Calculated properties

## Ta4CN3 (Pm, #6)
DFT (LDA) results
atomic volume: 11.5 Å³ per atom

## BeTe (beryllium telluride) (P-3m1, #164)
rev-vdW-DF2 results
minimum optical phonon frequency ω_min at the Γ point (imaginary modes negative): 37.76 cm⁻¹
mean κ_lat (T = 300 K): 17.89 W/mK
lattice contribution to the thermal conductivity normal to the c axis at 300 K: 25.77 W/mK
average κ_L at 300 K (isotopically pure): 19.32 W/mK

## Ca3CdF4Cl4 (Pm)
rVV10 results
compression modulus: 27 GPa

## BeHg3S2Se2 (Fmm2, #42), biaxial ε_∥ = -1%, (001) plane
DFT-HSE06 results
theoretical min. direct gap: 1.023 eV
strain energy per atom: 1.014 meV/atom
average in-plane stress (tensile positive): -0.685 GPa

## InBiSbTe (P-1, #2)
HISS results
remark: doubtful: it includes the strain energy of another functional's geometry
enthalpy of mixing ΔH_mix from the P-1 end members InSb2Te and InBi2Te: -4.116 meV/atom

## KLa2NbO6 (C2/m, #12), biaxial ε_∥ = -1%, (001) plane
DFT-HSE06 results
longest center-to-vertex distance in the K coordination polyhedron: 3.007 Å
strain component in the direction normal to (001): 0.856 %

## KYS2 (R-3m, #166)
DFT-r2SCAN results
minimum optical phonon frequency ω_min at the Γ point (imaginary modes negative): 107.3 cm⁻¹
average ε_∞: 4.422
n_avg (long-wavelength limit, mean over directions): 2.103
birefringence Δn (n_e − n_o): -0.244

## ZnSnPAs (I2_12_12_1, #24)
DFT-HSE06 results
atomic volume: 24.1 Å³ per atom